First-principles data

Compound	System	Functional	Gd effective coordination number	Mean Gd bond length [angstrom]	Hf effective coordination number	Mean Hf bond length [angstrom]	O effective coordination number	Mean O bond length [angstrom]
polar orthorhombic (Pca21) HfO2 with Gd on 6.25% of the cation sites and compensating vacancies on 1.56% of the O sites	clamped to the polar phase's (111) plane at -1% biaxial strain, in its own lowest orientation, one quasi-random Hf30Gd2O63 cell	r²SCAN+rVV10	6.4	2.282	6.7	2.123	3.4	2.127